C12H20O4 [P2_1] by HSE -> calculated band gap 6.58 eV
Sr4VMoO8 [C2/m] by r2SCAN+U -> shear elastic modulus 77.9 GPa, tensile modulus 196 GPa, lateral contraction ratio ν 0.26, density 5.38 g/cm³, B 134 GPa, A^U 0.13
Hf6PtIn2 [P-62m] by r²SCAN -> bare intraband plasma frequency ħω_p 3.80 eV, minimum Drude plasma frequency over polarization directions 1.77 eV, lowest-energy plasmon 14.73 eV, fraction of incident sunlight absorbed by an opaque specimen 46 %, luminous transmittance of a 10 nm thick film 24 %, width of the photon-energy range with hyperbolic dispersion 0.00 eV
Cs2Al2GeSi [P4mm] by r²SCAN -> g(EF) 0.17 per eV per atom
Mg2TiGeN4 [Pmn21] by r2SCAN shifted to the HSE06 gap -> direct absorption edge (α = 1 μm⁻¹) 4.45 eV, calculated offset of the absorption onset above the band gap 0.46 eV, direct absorption edge (α = 10 μm⁻¹) 4.83 eV, optical absorption coefficient for vertical transitions at a wavelength of 589 nm 0.00 per μm, maximum theoretical PV efficiency for a 0.5-micrometer-thick absorber (direct absorption only) 0.0 %
La2Al4O9 [Pbam] by r²SCAN -> average net Bader charge per La atom 2.15 e, average net Bader charge per Al atom 2.58 e, average net Bader charge per O atom -1.62 e
MgMnBr4 [P2/m] by r2SCAN+U+rVV10 shifted to the HSE06 gap -> refractive index n (λ → ∞) 1.89, ε∞ 3.57, refractive index at a wavelength of 589 nm 1.93, Δn(λ → ∞) 0.036, birefringence value (Δn) at λ = 589 nm 0.040, νd 34
Nb3Te2 [P2_1/m] by HSE -> calculated band gap 0.00 eV